Computed values

Within mTASK, orthorhombic PbAg₂GeO₄ in I222, orthorhombic (under an applied pressure of 8 GPa) is found to have a hole conductivity effective mass (directional harmonic mean) of 0.871 m0.

rhombohedral LiIr₂AgO₆ in R3, rhombohedral ([112̄0] axis strained uniaxially by +2%) was studied in GGA-PBEsol, where its computed energy gap equals 0.00 eV.